Computed values

Q: What does DFT-r2SCAN give for orthorhombic chromium tetraboride (CrB4) (Immm) ((001) plane strained biaxially by -0.8%) (remark: without LO-TO splitting)?
A: The top zone-centre optical mode is 967 cm-1.

Task: estimate the DFT-PBEsol result for Cu2GeS3 (Cmc21) (remark: without LO-TO splitting).
Answer: top zone-centre optical mode 396 cm-1

Q: What does PET-MAD-S 1.6 (machine-learned potential) give for rhombohedral Ti3Mo3IrCu (R3) (remark: without LO-TO splitting)?
A: The top zone-centre optical mode is 311 cm-1.

Q: What does DFT-PBEsol give for monoclinic AlB3SbAs3 (Pm) (remark: without LO-TO splitting)?
A: The top zone-centre optical mode is 651 cm-1.

Task: estimate the PET-OMAD-S (machine-learned potential) result for KCu3SSe (P3m1) (remark: without LO-TO splitting).
Answer: top zone-centre optical mode 411 cm-1

Task: estimate the DFT-PBEsol result for tetragonal SrMo2O4 (I41/amd) (remark: without LO-TO splitting).
Answer: top zone-centre optical mode 584 cm-1

Task: estimate the DFT-r2SCAN result for triclinic Cs2Hg3Sn2S8 (P-1) (remark: without LO-TO splitting).
Answer: top zone-centre optical mode 352 cm-1

Task: estimate the PET-OMAD-S (machine-learned potential) result for tetragonal ScSi2TaO8 (I-4m2) (remark: without LO-TO splitting).
Answer: top zone-centre optical mode 1021 cm-1